Computed values

## Sn in I41/amd, white-tin-type structure, in tension along [100], other stresses relaxed
r2SCAN meta-GGA results
remark: past the peak, where the crystal may have given way
interatomic distance for the most elongated Sn–Sn neighbor pair under 5% tensile strain: 3.222 Å